Computed values

| formula | symmetry | system | method | result |
|---|---|---|---|---|
| OTi2Zn | Cmcm | - | SevenNet-l3i5 (machine-learned potential) | ΔHf -1.3 eV atom⁻¹ |
| MgCd3STe3 | R3m | (11-20) surface, 8.9 Å film | DFT-HSE06 | γ_surf 0.2 J m-2 |